SCAN+rVV10 predicts that a GaTi(001) slab (I4_1/amd) (thickness t = 14.4 Å) (remark: doubtful: it includes the strain energy of another functional's geometry) has a surface energy γ of 1.74 J m⁻². PBEsol predicts that NiAu4Cu2 (I4/mmm) has a N(E) within ~0.4 eV of EF of 0.464 states/eV per atom, a G_Hill of 51.04 GPa, an aggregate Young's modulus Y (VRH) of 138.4 GPa, a C11 of 242.0 GPa, a C12 of 121.0 GPa and a C13 of 141.2 GPa.